Q: What does rev-vdW-DF2 give for the reaction MoH2Cp2* → MoHCp2* + H* on Mo(110) precovered with 11.4 H per nm² (periodic surface cell of 1.75 square nanometres) (remark: this method missed its lab check on clean surfaces' barriers)?
A: The transition-state energy relative to the gas-phase reactant is -3.42 eV and the difference in gas-referenced transition-state energy between the covered and clean surfaces (covered − clean) is 1.07 eV.

Q: What does G0W0@ωB97X-D3(BJ)//ωB97X-D3(BJ) give for gaseous Si(CH2Ph)(OMe)3 (name: (benzyl)trimethoxysilane)?
A: The IE of occupied level 7, numbered from the top with degenerate levels merged is 12.3 eV, the IE of occupied level 8, numbered from the top with degenerate levels merged is 12.4 eV, the IE of occupied level 9, numbered from the top with degenerate levels merged is 13.4 eV, the IE of occupied level 10, numbered from the top with degenerate levels merged is 14.1 eV, the IE of occupied level 11, numbered from the top with degenerate levels merged is 14.3 eV and the IE of occupied level 12, numbered from the top with degenerate levels merged is 15.0 eV.

Task: estimate the HISS result for a Ni interstitial defect in monoclinic hafnium oxide (N↑ − N↓ equivalent to 0 μB at q = +2 and 1 μB at q = +1) (remark: a lower electronic state was found; such values missed their lab check).
Answer: Franck–Condon relaxation energy in charge state +2 after a vertical transition from charge state +1 1.47 eV, S_HR in charge state +2, from the geometry of charge state +1 27, effective phonon energy ħΩ in charge state +2, along the +2/+1 configuration coordinate 49 meV, Franck–Condon relaxation energy in charge state +1 after a vertical transition from charge state +2 1.48 eV, S_HR in charge state +1, from the geometry of charge state +2 30 and effective phonon energy ħΩ in charge state +1, along the +2/+1 configuration coordinate 44 meV

Q: What does r²SCAN+rVV10 give for zb-ZnO:Mn with Mn on 25% of cation sites (zero external stress, random alloy modelled by one Zn36Mn12O48 SQS) (remark: not checked against measurements; an electronic state is unsure)?
A: The cell length a is 4.584 Å.

Q: What does r²SCAN on HSE06 geometries give for a Mg–Hf defect pair (Mg_Al–Hf_Al) in corundum (alumina) (charge +1, spin 1/2, about C1 symmetry, nucleus: O with 3 Al at 1.86 to 1.95 Å and 1 Mg at 2.10 Å, 2.71 Å from the atom with the most spin)?
A: The ¹⁷O NQCC is 2.86 MHz and the ∫(ρ↑ − ρ↓) dV over the atom's Voronoi cell is 0.028 electrons.

Task: estimate the r²SCAN ΔSCF on r²SCAN+rVV10 geometries result for a surface N atom (bonded to 3 Ga, and to Zr of the adsorbate; 0.1 Å below the adsorbate-free surface's top heavy atom; one of 2 alike) beside intact adsorbed ZrCl4 on clean GaN(10-10) slab (surface coverage 1.01 nm⁻²) (remark: its lab check passed, but had no case like this).
Answer: N 1s BE (vs. E_vac of the adsorbate-free surface, one-point calibration to experiment) 401.79 eV, XPS chemical shift of N 1s from the substrate component 0.00 eV, ΔBE_initial(N 1s) vs. substrate peak 0.00 eV and ΔBE_final(N 1s) vs. substrate peak 0.00 eV

Task: estimate the r²SCAN+rVV10 result for one triplet O2 molecule in amorphous Na2Si2O5 (at one cell's lowest site, centred 2.32 Å from the nearest atom of the undisturbed glass, closest contact O to Na 2.45 Å, at rest) (remark: a learned potential made the glass; the search can miss sites where the gas takes an electron or reacts).
Answer: highest harmonic eigenfrequency of the guest with the glass immobilised 1590 1/cm, 2nd largest harmonic wavenumber of the guest species with the host immobilized 200 1/cm, guest harm. vib. freq. (3rd highest, glass fixed) 160 1/cm, 4th highest harmonic eigenfrequency of the guest with the glass immobilised 140 1/cm, 5th highest harmonic eigenfrequency of the guest with the glass immobilised 120 1/cm and 6th highest harmonic eigenfrequency of the guest with the glass immobilised 60 1/cm

Q: What does r²SCAN+rVV10//rev-vdW-DF2 give for the reaction SiHCl3* → SiCl3* + H* on Si-terminated MnP-type RhSi(011) (axes b < a < c) precovered with 3.8 CH2CHCH2 per nm² (1.58 nm² cell) (remark: the same calculation in rev-vdW-DF2 missed its lab check on clean surfaces' barriers; the layer has a lower arrangement that the search missed; the layer rearranges into a higher form than its reference, and a lower one may exist; further bonds break past the saddle)?
A: The intrinsic activation energy of the surface step, from the adsorbed reactant is 0.53 eV.

Task: estimate the RPBE on r²SCAN geometries result for a substitutional Rh impurity at the N site in vanadium nitride in P-6m2, No. 187 (Δμ_i ≤ 0 and vacancy E_f ≥ 0 as the only bounds on the rich limits, no limits from other compounds) (remark: not checked against measurements; may not be converged with the cell's size).
Answer: Rh impurity formation energy in the V-rich limit, referenced to bulk Rh 6.31 eV and Rh impurity formation energy in the N-rich limit, referenced to bulk Rh 8.26 eV

Q: What does r²SCAN+rVV10 give for initially clean Cu2O(111) with 14.5 adsorbed HCl molecules per nm² (in-plane supercell area: 1.24 nm2) (remark: a rebuilt layer, which a real surface needn't reach)?
A: The mean net atomic charge (Bader) before modification, surface O that gains 2 added H neighbors is -1.14 e, the average Bader charge on surface O atoms with 2 added H, after surface modification is -1.22 e, the mean d(O–Cu) of intact back bonds, pre-modification, surface O receiving 2 added H is 1.869 Å and the average length of the unbroken O–Cu back bonds after surface modification, for surface O atoms with 2 added H attached is 1.897 Å.

Q: What does binary-encounter-Bethe (BEB) theory on G0W0 levels//ωB97X-D3(BJ) give for gaseous Mo(NH2)2 (name: diamidomolybdenum) (remark: not checked against measurements)?
A: The total cross section for ionization by electron impact at 50 eV is 12.3 Å², the total cross section for ionization by electron impact at 70 eV is 12.7 Å², the total cross section for ionization by electron impact at 100 eV is 12.2 Å², the total cross section for ionization by electron impact at 200 eV is 9.63 Å², the total cross section for ionization by electron impact at 500 eV is 5.65 Å² and the total cross section for ionization by electron impact at 1000 eV is 3.42 Å².

Task: estimate the r²SCAN molecular dynamics result for the recoil ejection of Cl from the surface of initially clean MgO(100) in which O is replaced by 2 Cl, 0.7 per square nanometre (5.393 eV Cl recoil perpendicular to and away from the surface, outermost site, 2 Cl–Mg surface bonds, cell area 1.41 nm², 0 K, one run).
Answer: local magnetic moment in the atomic spheres of the Cl at 9.72 fs 0.00 μ_B, local magnetic moment in the atomic spheres of the Cl at 20.41 fs 0.00 μ_B, local magnetic moment in the atomic spheres of the Cl at 29.93 fs 0.00 μ_B and local magnetic moment in the atomic spheres of the Cl at 42.03 fs 0.00 μ_B

Q: What does harmonic transition-state theory on r²SCAN+rVV10//rev-vdW-DF2 give for CH3CH(ads) → CH3C(ads) + H(ads) on NiSi(010) (Ni/Si termination, b < a < c) (remark: the same calculation in rev-vdW-DF2 missed its lab check on barriers)?
A: The log10 k_f(200 °C) in s⁻¹ is 4.7, the log10 k_f(300 °C) in s⁻¹ is 6.2, the log10 k_f(400 °C) in s⁻¹ is 7.2 and the log10(k_rev/s⁻¹) at 300 °C, per site at unit coverages is 6.7.

Task: estimate the DD-PBE0 on r²SCAN geometries result for interstitial Au in amorphous Al2O3 (Fermi level in the centre of the gap) (remark: not checked against measurements; a learned potential made the glass).
Answer: charge state with the lowest formation energy 1 e

Q: What does DFT-r2SCAN give for a Ga atom (bonded to 5 O; 3.70 Å from the defect) at interstitial H (charge -1; as a hydroxyl; nearest metals In at 2.1 Å, In at 2.4 Å, In at 2.4 Å, In at 2.7 Å and In at 2.8 Å) in amorphous indium gallium oxide with an atomic In:Ga ratio of 2:1 (remark: not checked against measurements; a learned potential made the glass; the structure isn't a minimum in HSE06; it may ionize in a larger cell; metals trap two of the electrons, and in HSE06 such forms are almost never as stable as charge +1; without the cell's charged background, about 0.2 eV higher per unit of positive charge; with the core hole its sign may differ)?
A: The initial-state chemical shift of the Ga 1s binding energy from its mean in the defect-free film is -0.04 eV and the defect-induced initial-state shift in the Ga 1s binding energy of the same atom is -0.03 eV.

Task: estimate the TASK on r²SCAN geometries result for diamond (Fd-3m) with Bi on 1.56% of the C sites (2.8×10²¹ cm⁻³) (periodic array of neutral dopants, at the undoped r2SCAN lattice, no spin-orbit coupling) (remark: the same calculation in HSE06 missed its lab check; its carriers are neither clearly free nor bound).
Answer: calculated shift in bandgap energy from the undoped to the doped crystal (host-like band edges) -0.509 eV